Simulation summary

crystal & symmetry & system & method & surface energy [J/m2] \\
\hline
cubic Cu$_{2}$Ni & No. 225 & (111) slab, 6.3 Å slab & DFT (PBE) & 0.85 \\